Calculated properties

Q: What does r2SCAN meta-GGA give for SrRu2Ge3 (space group Cmcm)?
A: The ΔE$_{f}$ is -0.38 eV/atom.

Task: estimate the HSE06 hybrid DFT result for CdHgPbF$_{6}$ (space group P-31c, No. 163).
Answer: computed bandgap 3.87 eV

Q: What does r2SCAN meta-GGA give for Ir$_{2}$Ni$_{8}$Co (space group C2/m, No. 12)?
A: The density of states at the Fermi level is 1.01 per eV per atom.

Q: What does r²SCAN+rVV10 give for PuPb$_{2}$RbBr$_{8}$ (space group P2/m, No. 10)?
A: The electron effective mass is 12.00 m_0.

Q: What does r2SCAN meta-GGA give for TiLa$_{6}$Ge$_{2}$S$_{14}$ (space group P3, No. 143)?
A: The occupied Ge 4s band centre relative to the VBM is -11.38 eV, the Ge 4p PDOS per atom integrated over occupied states is 2.1, the S 3p PDOS per atom integrated over occupied states is 4.6 and the occupied S 3p band centre relative to the VBM is -3.56 eV.

Task: estimate the r2SCAN meta-GGA result for Ca3AgO4 (space group Cmmm).
Answer: valence-band separation E$_{v1}$ − E$_{v2}$ within the VBM spin channel 0.15 eV

Q: What does r²SCAN+rVV10 give for VCu$_{2}$Te$_{3}$ (space group P2$_{1}$/m, No. 11)?
A: The magnetic moment per atom is 0.00 μB per atom.

Task: estimate the r²SCAN shifted to the HSE06 gap with spin–orbit coupling result for Zr$_{3}$PbO$_{4}$F$_{6}$ (space group Fm-3m, No. 225).
Answer: photon energy at which the direct absorption coefficient reaches 10 μm⁻¹ 5.09 eV, coefficient of direct absorption for 589 nm light 0.00 per μm and ideal solar conversion efficiency of a 0.5 micron thick PV cell without phonon-assisted absorption 0.0 %

Q: What does r2SCAN meta-GGA give for IrMn$_{5}$V$_{6}$ (space group Immm, No. 71)?
A: The single-crystal elastic constant C44 is 95.9 GPa, the single-crystal elastic constant C55 is 77.8 GPa and the single-crystal elastic constant C66 is 94.8 GPa.

Q: What does r2SCAN meta-GGA give for IrRh$_{5}$Sc$_{6}$ (space group Cmmm, No. 65)?
A: The 450 nm reflectance is 29 %, the 550 nm reflectance is 46 %, the 633 nm reflectance is 60 % and the 650 nm reflectance is 62 %.

Task: estimate the r²SCAN with spin–orbit coupling result for BiRa$_{2}$RbO$_{5}$ (space group Immm, No. 71).
Answer: magnitude of the valence-band spin splitting 0.00 meV, linear spin-splitting coefficient for holes 0.00 eV Å, conduction-electron spin splitting 0.00 meV and linear spin-splitting coefficient of the conduction band 0.00 eV Å

Task: estimate the r2SCAN meta-GGA result for VNb$_{2}$Ta$_{5}$ (space group Pbam, No. 55).
Answer: DOS(E$_{F}$) (with SOC) 1.18 per eV per atom and binding energy per atom relative to free atoms (SOC included) 6.85 eV/atom